Computed values

AlV$_{6}$Ge [Pm$\bar{3}$, no. 200] | r2SCAN | electrons per atom (filled shells, Ge 4p): 3.3 | band centre from the Fermi level (filled shells, Ge 4p): -3.57 eV
C$_{21}$H$_{15}$NS$_{2}$ [P$\bar{1}$, no. 2] | r²SCAN+rVV10 | mean Bader basin volume (C): 11.1 Å³ | mean Bader basin volume (H): 6.7 Å³ | mean Bader basin volume (N): 16.0 Å³ | mean Bader basin volume (S): 23.3 Å³
ZnMo$_{2}$Ti$_{6}$ [C2/m, no. 12] | r2SCAN | states at the Fermi level per eV per atom of its element (Ti 3d): 0.92 | states at the Fermi level per eV per atom of its element (Mo 4d): 0.47 | states at the Fermi level per eV per atom of its element (Zn 3d): 0.022
NiAs-type iron monoantimonide | r2SCAN | magnetic moment: 0.0 μB/atom
AgAlS$_{2}$O$_{8}$ [C2/m, no. 12] | r2SCAN | electrons per atom (filled shells, Ag 4d): 10 | band centre from the valence band top (filled shells, Ag 4d): -0.80 eV | electrons per atom (filled shells, Al 3p): 0.8 | band centre from the valence band top (filled shells, Al 3p): -8.14 eV | electrons per atom (filled shells, S 3p): 1.2 | band centre from the valence band top (filled shells, S 3p): -7.53 eV
Sr3Ga4Al2 [P-6m2] | r2SCAN | wavelength (dip in reflectance): 510 nm | reflectance (dip in reflectance): 30 %
HgCdS2 [R-3m] | r²SCAN+rVV10 | distance to the next valence band: 0.54 eV
Al$_{8}$CuZr$_{2}$ [P4/mmm, no. 123] | r2SCAN | width of hyperbolic range: 0.00 eV | mean interband ε2 from 800 to 2500 nm: 46
CaGeS$_{2}$ [Pmc2$_{1}$, no. 26] | r2SCAN | volume: 21 Å³/atom
In$_{2}$TiZr$_{2}$ [C2/m, no. 12] | r2SCAN | magnetic moment: 0.0 μB/atom
VMgCsO$_{4}$ [P2$_{1}$/m, no. 11] | r2SCAN | electron mass (along b): 2.3 m_e | electron mass (at 2° from a): 7.5 m_e | electron mass (at 2° from the normal to the ab plane): 41 m_e
InCuCa [Pnma, no. 62] | r2SCAN | mean Bader basin volume (Ca): 14.8 Å³ | mean Bader basin volume (Cu): 22.9 Å³ | mean Bader basin volume (In): 28.5 Å³